DFT results

With r2SCAN, we obtain for tetragonal Li2ScAlO4 (I-4m2) a volumetric mass density of 3.45 g/cm³, a decomposition energy (negative if stable) of 66 meV atom⁻¹ and a cohesive energy Ec of 5.81 eV/atom.
With r2SCAN, we obtain for hexagonal GdNiAl (P-62m) a volumetric mass density of 7.35 g/cm³, a cohesive energy Ec of 4.63 eV/atom and a DOS at the Fermi level of 0.61 per eV per atom.
Calculations on triclinic Mn4O7 (P-1) with r2SCAN+U yield a formation energy per atom of -1.88 eV/atom.
Calculations on hexagonal RhSCl (P63mc) with r2SCAN+rVV10 yield a magnetic moment per atom of 0.00 Bohr magnetons per atom.